Calculated properties

Crystal	Space group	Case	Method	Remark	Result
indium gallium zinc oxide (InGaZnO4)	P2/m	W atom occupying an In lattice site, Ga and Zn ordered in rows, charge +1, spin 1, on the In site with 6 O at a mean 2.19 Å, about C2h symmetry	r2SCAN on HSE06 geometries	sensitive to the k-mesh	net unpaired spin on all gallium atoms combined 0.01 electrons; net unpaired spin on all indium atoms combined 0.09 electrons; net unpaired spin on all oxygen atoms combined 0.40 electrons; net unpaired spin on all tungsten atoms combined 1.49 electrons; net unpaired spin on all zinc atoms combined 0.01 electrons
β-Ga2O3	C2/m	N on O's site next to Zn on Ga's site, charge +2, spin 1, on the Ga site with 4 O at a mean 1.84 Å and the O site with 3 Ga at a mean 1.91 Å, about C1 symmetry	DD-PBE0 on HSE06 geometries	the ground state is unsure	net unpaired spin on all gallium atoms combined 0.05 electrons; net unpaired spin on all nitrogen atoms combined 1.33 electrons; net unpaired spin on all oxygen atoms combined 0.58 electrons; net unpaired spin on all zinc atoms combined 0.04 electrons
gallium nitride (GaN)	-	Sn–vacancy complex (Sn_Ga–Vac_N), spin-1/2 center with charge +1 and roughly C1 symmetry	HSE06	-	net unpaired spin on all gallium atoms combined 0.51 electrons; net unpaired spin on all nitrogen atoms combined 0.36 electrons; net unpaired spin on all tin atoms combined 0.12 electrons